Computed values

When Pd5SnSi [P4/mmm] (r2SCAN structure) is calculated with LAK, the G/A (ballistic) across (001) is 0.296 ×10¹⁵ S/m², the G/A (ballistic) across (100) is 0.275 ×10¹⁵ S/m², the G/A (ballistic) across (110) is 0.288 ×10¹⁵ S/m², the G/A (ballistic) across (101) is 0.280 ×10¹⁵ S/m² and the G/A (ballistic) across (111) is 0.282 ×10¹⁵ S/m².